formula & space group & case & theory & volume [Å³/atom] \\
\hline
rhombohedral Cu₄Sn & R-3m, no. 166 & - & r2SCAN meta-GGA & 15 \\
tetragonal CrRhPd₆ & P4/mmm, no. 123 & -1% biaxial strain in the (110) plane & MACE-MPA-0 (machine-learned potential) & 15 \\